Calculated properties

Task: estimate the DFT-r2SCAN result for Sr2Pt4AuGe3 (P-4m2).
Answer: interband ε2 at 3 eV 8.8 and interband ε2 at 5 eV 5.7

Task: estimate the DFT-r2SCAN result for YScAgIn (F-43m).
Answer: interband ε2 at 0.5 eV 62, interband ε2 at 0.75 eV 36, interband ε2 at 1 eV 20, interband ε2 at 1.25 eV 18, interband ε2 at 1.5 eV 23 and interband ε2 at 2 eV 13

Q: What does DFT-r2SCAN give for Ba2Au3Zn4In (P-4m2)?
A: The interband ε2 at 3 eV is 7.1 and the interband ε2 at 5 eV is 6.1.

Task: estimate the DFT-r2SCAN result for ScAuZn3 (Imm2).
Answer: interband ε2 at 3 eV 14 and interband ε2 at 5 eV 7.7

Q: What does DFT-r2SCAN give for Rh3Ir3Pt (R-3)?
A: The interband ε2 at 0.5 eV is 218, the interband ε2 at 0.75 eV is 97, the interband ε2 at 1 eV is 62, the interband ε2 at 1.25 eV is 52, the interband ε2 at 1.5 eV is 45 and the interband ε2 at 2 eV is 34.

Q: What does DFT-r2SCAN give for Sr3Pd6In2 (Im-3m)?
A: The interband ε2 at 0.5 eV is 86, the interband ε2 at 0.75 eV is 35, the interband ε2 at 1 eV is 24, the interband ε2 at 1.25 eV is 24, the interband ε2 at 1.5 eV is 18 and the interband ε2 at 2 eV is 12.

Task: estimate the DFT-r2SCAN result for ZrTa2C3 (Immm).
Answer: interband ε2 at 3 eV 5.6 and interband ε2 at 5 eV 14

Q: What does DFT-r2SCAN give for Sc4PdZn2Al (R-3m)?
A: The interband ε2 at 0.5 eV is 63, the interband ε2 at 0.75 eV is 34, the interband ε2 at 1 eV is 19, the interband ε2 at 1.25 eV is 18, the interband ε2 at 1.5 eV is 17 and the interband ε2 at 2 eV is 16.

Q: What does DFT-r2SCAN give for Sc4PNS2 (P2/m)?
A: The interband ε2 at 3 eV is 5.9 and the interband ε2 at 5 eV is 8.4.

Q: What does DFT-r2SCAN give for BiP2O6 (Cmcm)?
A: The interband ε2 at 0.5 eV is 0.01, the interband ε2 at 0.75 eV is 0.01, the interband ε2 at 1 eV is 0.01, the interband ε2 at 1.25 eV is 0.01, the interband ε2 at 1.5 eV is 0.01 and the interband ε2 at 2 eV is 0.02.

Task: estimate the DFT-r2SCAN result for RhIrGaAl (P4mm).
Answer: interband ε2 at 0.5 eV 19, interband ε2 at 0.75 eV 26, interband ε2 at 1 eV 24, interband ε2 at 1.25 eV 22, interband ε2 at 1.5 eV 19 and interband ε2 at 2 eV 15

Task: estimate the DFT-r2SCAN result for Pr3Al4Si6 (P-3m1).
Answer: interband ε2 at 0.5 eV 52, interband ε2 at 0.75 eV 27, interband ε2 at 1 eV 19, interband ε2 at 1.25 eV 17, interband ε2 at 1.5 eV 16 and interband ε2 at 2 eV 20